Computed values

formula  symmetry  functional  result
Rb2TaBr4F2  C2/m  r2SCAN+rVV10  m_h* (∥ b) 17 m_e; hole effective mass at 2° from the normal to the ab plane 18 m_e
Y2V3O9  P21  r2SCAN+U  hole effective mass along a 9.0 m_e; m_h* (∥ b) 23 m_e
Na2CoGa2O6  C2/m, No. 12  r2SCAN+U  m_h* (∥ b) 1.4 m_e; hole effective mass at 19° from the normal to the ab plane 3.0 m_e; hole effective mass m_h* at 19° from [100] 13 m_e
Gd5Y3O12  I2_12_12_1, No. 24  r2SCAN  m_h* (∥ b) 6.2 m_e; hole effective mass along the c axis 7.0 m_e; hole effective mass along a 8.8 m_e